{"compound": "cleavage of the Si–O bond by H3PO4 in water for the Si(OSiH3)F2-OSiH3 cluster model of SiO2", "system": "no further explicit waters, etchant at 1 mol/L, associative path", "method": "ωB97M-V/SMD//B3LYP-D4", "remark": "this method missed its lab check", "electronic energy of the pre-reaction complex with respect to the separated reactants [kJ/mol]": -37.9, "electronic energy of TS1 (Si–O bond formation) relative to the isolated reactants [kJ/mol]": -22.3, "electronic energy of INT (adduct) relative to infinitely separated reactants [kJ/mol]": -27.4, "ΔE(TS2, Si–O cleavage + H transfer) vs. separated reactants [kJ/mol]": 5.9, "electronic energy of the product complex relative to the isolated reactants [kJ/mol]": -17.8}
{"compound": "monoclinic HfO2", "system": "carbon–lanthanum defect pair (C_O–La_Hf), on the O site with 3 Hf neighbours at a mean 2.08 Å, net spin 0 μB at charge +3 and 1 μB at charge +2", "method": "DD-r2SCAN", "remark": "it has rearranged away from the named sites; the host also self-traps holes; such barriers missed their lab check, and real ones can be far lower", "classical hole capture barrier at charge +2 from the configuration coordinate diagram [eV]": 0.53, "Marcus hole-capture barrier, q = +2 [eV]": 0.61}
{"compound": "Σ5 (310)[001] symmetric tilt CSL boundary in L1₂ Al3Sc with Sc substituted by Ta", "system": "substituting on the most compressed Sc site, one solute atom per 1.06 nm²", "method": "DFT (r2SCAN)", "remark": "not checked against measurements", "solute segregation energy, referenced to a substitutional site in bulk Al3Sc (negative values favour segregation) [eV]": -0.05}
{"compound": "hexagonal La2O3(0001), clean at the outset, after O→Cl exchange of 0.8 O per nm² with 2 Cl per O removed", "system": "reaction O(surface) + 2 HCl(g) → 2 Cl(surface) + H2O(g), 1.20 nm² cell", "method": "HSE06//r2SCAN+rVV10", "remark": "not checked against measurements", "coverage-averaged reaction energy, 0 → this coverage [eV]": -2.54}
{"compound": "a-GaZnO (Ga:Zn = 1:5)", "system": "O atom (bonded to 4 Zn; 2.59 Å from the defect) at an O vacancy holding two H (charge 0; as two H on metals; the missing O was bonded to 4 Zn; nearest metals Zn at 1.6 Å, Zn at 2.1 Å, Zn at 2.1 Å, Zn at 2.7 Å and Zn at 3.5 Å)", "method": "DFT (r2SCAN)", "remark": "such values missed their lab check; a learned potential made the glass; includes a lasting rearrangement of the glass", "nuclear quadrupole coupling constant C_Q of ¹⁷O [MHz]": -1.81, "asymmetry parameter η of the electric field gradient tensor": 0.21}
{"compound": "reaction of SiF4 with CH3SH to form SiF3SCH3 and HF in the gas phase", "method": "CCSD(T)//ωB97X-D3(BJ)", "enthalpy of reaction at 298 K [kJ/mol]": 93.9}
{"compound": "amorphous Ga-Zn oxide (Ga:Zn = 5:1)", "system": "O atom (bonded to 2 Ga and 1 Zn; 2.32 Å from the defect) at an O vacancy with two H 2.7 and 4.2 Å away (charge +2; as one H on metal and a hydroxyl; the missing O was bonded to 3 Ga; the metals nearest to the vacant site are Ga at 2.0 Å, Ga at 2.1 Å, Ga at 2.4 Å, Ga at 2.8 Å and Ga at 3.4 Å)", "method": "DFT (r2SCAN)", "remark": "not checked against measurements; a learned potential made the glass; without the cell's charged background, about 0.2 eV higher per unit of positive charge; with the core hole its sign may differ", "initial-state O 1s core-level shift (CLS) from the mean O binding energy in the defect-free film [eV]": 0.19, "change in the atom's initial-state O 1s binding energy on introducing the defect [eV]": -0.26}
{"compound": "TiSi", "space_group": "Pnma", "system": "interstitial phosphorus (P_i) diffusion, in the fastest direction, along [010], under 1 bar of P2, as if the solution stayed dilute and no compound formed", "method": "PBEsol + harmonic transition-state theory on rescaled r2SCAN geometries and vibrations", "remark": "not checked against measurements", "log₁₀[Φ/(atoms m⁻¹ s⁻¹)] at 100 °C": -24.9, "log₁₀[Φ/(atoms m⁻¹ s⁻¹)] at 400 °C": -6.2, "log₁₀[Φ/(atoms m⁻¹ s⁻¹)] at 800 °C": 2.5}
{"compound": "amorphous In-Zn oxide (In:Zn = 1:1)", "system": "O atom (bonded to 2 In and 2 Zn at 1.94 to 2.31 Å), defect-free, quenched sample 6", "method": "HSE06 on r2SCAN geometries", "remark": "such values missed their lab check; a learned potential made the glass", "nuclear quadrupole coupling constant C_Q of ¹⁷O [MHz]": 3.51}
{"compound": "Li-Si codoped zincblende GaN with 4.17% and 8.33% of the cations replaced, respectively", "system": "stress-free, one quasi-random Ga42Si4Li2N48 cell", "method": "r2SCAN+rVV10", "effective coordination number of N": 3.8, "average bond length of N [Å]": 1.919}
{"compound": "aqueous scission of the Si-Si bond in SiH(OH)-Si by HF2⁻ together with NH4⁺ on the edge of a 10-atom silicon cage terminated with H, a cluster model of Si (100)", "system": "3 further explicit waters, etchant at 1 mol/L, its parts already together, associative path", "method": "ωB97M-V/SMD//B3LYP-D4", "remark": "this method missed its lab check", "G(reactant complex) − G(separated reactants) at 25 °C [kJ/mol]": 20.6, "free energy of TS1 with respect to the isolated reactants at 25 °C (Si–F formation with 2 H transfers) [kJ/mol]": 51.1, "ΔG for forming the first intermediate, an adduct, from the separate reactants at 25 °C [kJ/mol]": 40.6, "ΔG‡ of TS2 (Si–Si scission, 25 °C) measured from the separated reactants [kJ/mol]": 61.6, "ΔG of the second intermediate vs. separated reactants (bond broken, new group bound to the center, 25 °C) [kJ/mol]": 48.1, "G_rel of the 3rd TS (2 H transfers, T = 25 °C, separated reactants as reference) [kJ/mol]": 55.4}
{"compound": "reaction Ru(C6H6)(chd)* → Ru(C6H6)* + chd* on Al-terminated RuAl(100) precovered with 14.9 Al per nm²", "system": "1.61 nm² cell, chd: 1,3-cyclohexadiene", "method": "harmonic transition-state theory on RPBE//rev-vdW-DF2", "remark": "the barrier may be too high, as the path starts above the reactants' lowest state; the layer is metastable; no saddle, and the path may rise further; may be too fast, as any rise to the separated fragments isn't counted; the reactant is unbound in this method, so this means little", "log10 k_fwd (s⁻¹) at 200 °C": -16.5, "log10 k_fwd (s⁻¹) at 300 °C": -11.3, "log10 k_fwd (s⁻¹) at 400 °C": -7.7}
{"compound": "amorphous SiOₓ with x = 1.75 (modelled as Si40O70)", "system": "reaction Si-Si + HBr → Si-Br + H-Si of one molecule with one Si-Si bond, at one 2.38 Å bond picked as typical, with the attacked Si bonded to 3 O and 1 Si, and the leaving Si to 3 O and 1 Si at angles of 107°, 108° and 118° to the bond", "method": "r2SCAN on r2SCAN+rVV10 geometries", "remark": "not checked against measurements; the glass is a bond-switching model", "energy of the pre-reaction complex relative to the gas-phase molecule and the bare glass [eV]": 0.44}
{"compound": "short-circuited Co(0001)/ZrO2(111)/Co(0001) capacitor with a polar Pca2_1 film", "system": "6 cation planes thick, hcp Co strained to fit the film, abrupt single-domain model, polarization counted from cubic fluorite", "method": "r2SCAN+rVV10", "remark": "this method missed its lab check; an electrode reconstructed; includes any change in the interface's bonding", "electron barrier change ΔΦ_n upon polarization switching (away from the electrode minus toward it) [eV]": -0.06, "effective screening length λ_eff [Å]": -0.008}
{"compound": "wurtzite AlN", "system": "beryllium–calcium defect pair (Be_Al–Ca_Al), charge -1, spin 1/2, about C1 symmetry, nucleus: Ca with 5 N at 2.18 to 2.92 Å, part of the defect, 2.21 Å from the atom with the most spin", "method": "hybrid DFT (HSE06)", "⁴³Ca quadrupolar coupling constant C_Q [MHz]": -2.40, "η_Q": 0.41, "Voronoi spin population of the atom [electrons]": 0.051, "s-orbital spin population in the atom's PAW sphere [electrons]": 0.009, "site-projected net spin of p character (PAW sphere) [electrons]": 0.013, "atomic d spin population ρ_d (PAW sphere) [electrons]": 0.033}
{"compound": "a free-standing (10-10) film of 6 cation layers cut from wurtzite (P63mc) GaN", "system": "2×1 cell, bare, doped with 1 Al for Ga per 33 Å² cell, dopants in the second cation layer", "method": "one-shot HSE06 on r2SCAN+rVV10 orbitals and geometries", "remark": "not checked against measurements; the k-mesh can miss a band edge", "dopant-side surface ionization potential [eV]": 6.49, "IE (face away from the dopants) [eV]": 6.51, "electron affinity E_ea of the film face nearer the dopant atoms [eV]": 3.58, "far-side electron affinity [eV]": 3.60, "calculated band gap (counting any surface states) [eV]": 2.91}
{"compound": "(111) surface of germanium with every outermost atom terminated by a single hydrogen atom", "system": "etch step Cl2(g) → Cl (on a further Ge) + Cl (on the site's neighbour Ge), with the surface's Ge-Ge and Ge-Ge parted, and Ge-H formed (the first reaction of Cl2 near the Ge-Ge back bond of (*Ge)3GeH), 1.25 nm² cell", "method": "transition-state theory on HSE06-D3(BJ)//r2SCAN+rVV10", "remark": "r2SCAN+rVV10 missed its lab check on barriers; a lower path may exist; another bond may react more easily; its electronic state is in doubt", "log10 of the reaction rate per free site in s⁻¹ from the gas phase at 1 Torr and 25 °C": -7.8, "log10 of the reaction rate per free site in s⁻¹ from the gas phase at 1 Torr and 250 °C": -3.3, "log10 of the reaction rate per free site in s⁻¹ from the gas phase at 1 Torr and 600 °C": -0.8, "log10(k/s⁻¹) for barrier crossing from the adsorbed state at 25 °C": -1.6, "log10(k/s⁻¹) for barrier crossing from the adsorbed state at 250 °C": 4.4, "log10(k/s⁻¹) for barrier crossing from the adsorbed state at 600 °C": 7.6}
{"compound": "a-InGaO (In:Ga = 1:5)", "system": "O atom (of a hydroxyl; neighbours Ga at 1.91 Å (which has 4 O), Ga at 1.97 Å (5 O); H at 0.999 Å; 1.0 Å from the defect) at interstitial H (charge +1; as a hydroxyl; nearest metals Ga at 2.3 Å, Ga at 2.4 Å, Ga at 2.5 Å, In at 3.1 Å and In at 3.2 Å)", "method": "LAK with a full core hole on r2SCAN geometries", "remark": "such values missed their lab check; a learned potential made the glass", "O K-edge onset energy relative to that of the same atom in the defect-free cell [eV]": 2.07, "centre-of-gravity shift of the O K-edge absorption spectrum with respect to the same atom in the defect-free cell [eV]": 1.23}
{"compound": "aqueous conversion of [TiO(C6H5NO2)(H2O)4]²⁺ (distorted octahedral, singlet, ligand bound by 1 carboxyl O, protonated at ring N) to [Ti(C6H5NO2)(OH)2(H2O)3]²⁺ (octahedral, singlet, ligand bound by 1 carboxyl O, protonated at ring N)", "system": "balanced by liquid water; ligand, in any protonation state: picolinate", "method": "r2SCAN-D4/SMD//B3LYP-D4 with no outer waters", "remark": "not checked against measurements", "standard Gibbs energy change at 25 °C [kJ/mol]": -8.7}
{"compound": "polar o-ZrO2 co-doped on the cation sublattice with Zn (6.25%) and W (6.25%)", "system": "stress-free, one quasi-random Zr28Zn2W2O64 cell", "method": "r2SCAN+rVV10", "average dynamical charge of Zn, Born (transverse) [e]": 2.61, "average dynamical charge of Zr, Born (transverse) [e]": 5.40, "average dynamical charge of W, Born (transverse) [e]": 6.73, "average dynamical charge of O, Born (transverse) [e]": -2.65}
{"compound": "bare Al(111) facet", "system": "reaction Ta(NMe2)5 → Ta(NMe2)4* + NMe2* (dissociative adsorption), 1.10 nm² cell", "method": "RPBE//r2SCAN+rVV10", "remark": "not checked against measurements; a structure isn't fully relaxed", "ΔE_rxn from the separated reactants to the product [eV]": 0.60}
{"compound": "gas-phase dissociative electron attachment e⁻ + Ge(hmds)2 → Ge(hmds)⁻ + hmds", "system": "hmds: bis(trimethylsilyl)amido", "method": "PBE0-D3(BJ)//ωB97X-D3(BJ)", "remark": "not checked against measurements", "thermochemical threshold at 0 K [eV]": 2.61}
{"compound": "solid In(C8H7F3NO2)3 (C8H7F3NO2 has SMILES Cc1nc(C=C([O-])C(F)(F)F)oc1C)", "system": "molecular crystal, space group Pbca, 8 formula units per primitive cell, hypothetical packing copied from the Al analogue", "method": "rev-vdW-DF2", "density [g/cm³]": 1.803, "minimum lattice parameter, min(a, b, c) [Å]": 16.315, "intermediate lattice parameter [Å]": 17.986, "lattice constant along the longest cell axis [Å]": 18.408}
{"compound": "AlHCl2* → AlCl2* + H* step on a θ-CuAl2(101) slab with mixed Al/Cu termination", "method": "optB88-vdW//rev-vdW-DF2", "remark": "this method puts whole depositions too far uphill", "ΔE_r (each adsorbed species calculated separately) [eV]": -0.11}
{"compound": "amorphous mixed oxide of indium, gallium and zinc in the atomic proportions 10:1:1", "system": "In atom (bonded to 5 O; 3.65 Å from the defect) at an O vacancy with one H 3.3 Å away (charge -1; as H on metal; the missing O was bonded to 2 Ga and 1 Zn; the metals nearest to the vacant site are Ga at 1.6 Å, In at 2.0 Å, Ga at 2.2 Å, Zn at 3.3 Å and In at 3.7 Å)", "method": "DFT (r2SCAN)", "remark": "not checked against measurements; a learned potential made the glass; it may ionize in a larger cell; metals trap two of the electrons, and in HSE06 such forms are almost never as stable as charge +1; includes a lasting rearrangement of the glass; without the cell's charged background, about 0.2 eV higher per unit of positive charge; with the core hole its sign may differ", "initial-state In 1s core-level shift (CLS) from the mean In binding energy in the defect-free film [eV]": 0.40, "change in the atom's initial-state In 1s binding energy on introducing the defect [eV]": 0.04}
{"compound": "(-111)-oriented monoclinic ZrO2 after surface hydroxylation (4.5 × 10¹⁴ OH/cm² in bridging sites)", "system": "Hf atom (in C4H13HfN2O; bonded to 2 N and O, and to 2 O of the surface) of the adsorbed product of the step O-Hf(NMe2)3* + H2O → O-Hf(NMe2)2(OH)* + HNMe2 (earlier: Hf(NMe2)4 binds at O-H and loses NMe2 as HNMe2), coverage 0.75 per nm²", "method": "r2SCAN ΔSCF on r2SCAN+rVV10 geometries", "remark": "not checked against measurements; the product may have lower forms; less sure for a transition metal in a compound", "Hf 4f7/2 BE shift vs. Hf coordinated by 4 N in a free TDMAH molecule [eV]": 0.16, "initial-state part of the Hf 4f7/2 binding-energy shift relative to Hf bonded to 4 N in gaseous Hf(NMe2)4 [eV]": 0.94, "Hf 4f7/2 final-state shift ΔE_fs, referenced to Hf bonded to 4 N in the free Hf(NMe2)4 molecule [eV]": -0.78}
{"compound": "CuAu-I ordered InGaAs2", "system": "tin–hydrogen defect pair (Sn_In–H_i), In and Ga in alternate (001) planes (the real alloy is mostly random), charge 0, Cs symmetry, local vibrational mode: the 2nd highest of 3, a bend or wag of H across its bond to Sn", "method": "DFT (r2SCAN)", "mode kinetic energy fraction on the defect H": 0.99, "polar angle θ of the displacement relative to c (defect H) [degrees]": 31}
{"compound": "O vacancy with added N near the amorphous Al2O3/amorphous InGaZnO4 interface", "system": "6.6 Å into the amorphous InGaZnO4 from interface 2", "method": "hybrid DFT (HSE06)", "remark": "one site in one model; includes a wider rearrangement of the stack; its depth differs with its charge; not checked against measurements", "energy released on binding a free N atom, with the defect in charge state +1 both before and after [eV]": 2.65}
{"compound": "3C-SiC (space group F-43m) doped with 1.5×10²¹ cm⁻³ Tl occupying 3.12% of the C sites", "system": "periodic array of neutral dopants, at the undoped r2SCAN lattice, no spin-orbit coupling", "method": "HSE06 on r2SCAN geometries", "remark": "not checked against measurements", "calculated first moment of the lowest majority-spin in-gap impurity band above the VBM [eV]": 1.32, "calculated bottom of the lowest majority-spin impurity band in the gap, above the valence band edge [eV]": 1.32, "calculated lowest spin-majority gap impurity band, upper edge above the VBM [eV]": 2.06, "occupancy f of the lowest majority-spin impurity band (IB) in the gap [%]": 100, "localization on Tl of the lowest majority-spin impurity band in the gap [%]": 32, "Tl-neighbor weight of the lowest impurity band in the majority-spin gap [%]": 27}
{"compound": "gaseous SeCl(NCO)", "system": "name: chloro(isocyanato)selenium", "method": "binary-encounter-Bethe (BEB) theory on G0W0 levels//ωB97X-D3(BJ)", "remark": "not checked against measurements", "total electron-impact ionization cross section at 70 eV [Å²]": 11.7, "total electron-impact ionization cross section at 100 eV [Å²]": 11.4, "total electron-impact ionization cross section at 200 eV [Å²]": 9.14, "total electron-impact ionization cross section at 500 eV [Å²]": 5.39, "total electron-impact ionization cross section at 1000 eV [Å²]": 3.27}
{"compound": "(111) BaTiO3/BaSnO3 perovskite SL", "system": "1 and 1 cation planes in turn, stress-free, space group Fm-3m", "method": "HSE06 on r2SCAN+rVV10 geometries", "remark": "not checked against measurements", "calculated band gap [eV]": 4.57}
{"compound": "W self-diffusion along the Σ3 (112)[1-10] symmetric tilt grain boundary in bcc W", "method": "DFT (PBEsol)", "remark": "the same calculation in r2SCAN missed its lab check", "v_W migration energy, [1-10] direction [eV]": 1.60, "v_W migration energy, [11-1] direction [eV]": 1.37, "self-interstitial migration barrier along [1-10] (W) [eV]": 1.32, "self-interstitial migration barrier along [11-1] (W) [eV]": 0.00}